Calculated properties

formula & space group & method & modulus of rigidity [GPa] & elastic modulus [GPa] \\
\hline
Ba2HfTiO6 & Fm-3m & r²SCAN+U & 112 & 277 \\
ScCoSi & Pnma & r2SCAN meta-GGA & 69 & 175 \\
Li3Cd20VSe24 & R3 & r²SCAN+rVV10 & 12 & 33 \\
Fe11B3 & Fm-3m & r2SCAN meta-GGA & 90 & 232 \\